First-principles data

formula	symmetry	case	functional	remark	result
Zn2STe	P3m1, no. 156	+3% uniaxial strain along [0001], other dimensions held	hybrid DFT (HSE06)	-	calculated E_g (direct) 1.073 eV
Cu3Ir2Pt	P-6m2, no. 187	+1.5% biaxial strain in the (0001) plane	DFT (r2SCAN)	-	atomic volume 13.6 Å3/atom
Ga2Zn3Se6	R3, no. 146	+2% uniaxial strain along [0001]	DFT (PBEsol)	-	atomic volume 23.6 Å3/atom
Y2SrF8	C2/m, no. 12	-	DFT (r2SCAN)	without LO-TO splitting	maximum zone-center phonon frequency (no LO-TO splitting) 458 cm^-1
BaYPd2Ga2	P-3m1	-	DFT (r2SCAN)	-	formation energy per atom -0.80 eV/atom
moganite (SiO2)	C2/c	+3% biaxial strain in the (100) plane, other dimensions held	DFT (r2SCAN)	-	E(ε) − E(0) 3.912 meV/atom; mean in-plane stress (negative in compression) 1.528 GPa
Ag4TiMg3	P4/mmm, no. 123	on the lattice of Mg3ScAg4	hybrid DFT (HSE06)	-	calculated band gap 0.00 eV
SrCs2F4	I4/mmm, no. 139	-0.5% biaxial strain in the (001) plane	r2SCAN+rVV10+SOC	-	atomic volume 23.2 Å3/atom